Crystal & Case & Method & Remark & TS energy shift, covered minus clean surface, gas-referenced [eV] \\
\hline
the reaction Ru(acac)2(CO)2* → Ru(acac)2(CO)* + CO* on Al-terminated RuAl(100) precovered with 2.5 CH3 per nm² & 1.61 nm² cell, acac: acetylacetonate & rev-vdW-DF2 & this method missed its lab check on clean surfaces' barriers; the clean surface was searched harder than the layer; it binds differently on the clean surface & -1.35 \\